Within r2SCAN+rVV10, InGa3S4 in Pnma is found to have a shear modulus G of 22 GPa and a Young's modulus of 53 GPa.
Within r²SCAN, Sc3Re2GeB2 in I4cm is found to have a shear modulus G of 64 GPa and a Young's modulus of 169 GPa.
In₂TiSe₅ in C2/m was studied in r²SCAN, where its shear modulus G equals 18 GPa and its Young's modulus equals 46 GPa.
GaSiSe in P-3m1 was studied in r2SCAN+D4, where its shear modulus G equals 25 GPa and its Young's modulus equals 61 GPa.
Within r²SCAN, Y₂GaSi in Amm2 is found to have a shear modulus G of 62 GPa and a Young's modulus of 149 GPa.
WBO₄ in I4₁/a was studied in r2SCAN+U, where its shear modulus G equals 186 GPa and its Young's modulus equals 477 GPa.
Mn₇Ni₄Al₅ in P4mm was studied in r²SCAN, where its shear modulus G equals 76 GPa and its Young's modulus equals 184 GPa.
Within r²SCAN, Lu₃AlO₆ in Ia3̄ is found to have a shear modulus G of 80 GPa and a Young's modulus of 207 GPa.
TlNbI₄Br₂ in P1 was studied in r2SCAN+rVV10, where its shear modulus G equals 3.9 GPa and its Young's modulus equals 10.5 GPa.
Within r²SCAN, ScTi₂N₃ in Immm is found to have a shear modulus G of 191 GPa and a Young's modulus of 463 GPa.
CaLaY₂ in R3̄m was studied in r²SCAN, where its shear modulus G equals 16 GPa and its Young's modulus equals 40 GPa.
Within r2SCAN+rVV10, Ca₂PtInGaAs₃ in P3̄m1 is found to have a shear modulus G of 32 GPa and a Young's modulus of 84 GPa.
Th2NpO6 in P-3m1 was studied in r2SCAN+U, where its shear modulus G equals 84 GPa and its Young's modulus equals 222 GPa.
Ti₃ON in R3̄ was studied in r²SCAN, where its shear modulus G equals 125 GPa and its Young's modulus equals 316 GPa.
Sn₂Bi in R3̄m was studied in r²SCAN, where its shear modulus G equals 18 GPa and its Young's modulus equals 45 GPa.
Within r2SCAN+U, MgNiO₂ in Imma is found to have a shear modulus G of 123 GPa and a Young's modulus of 303 GPa.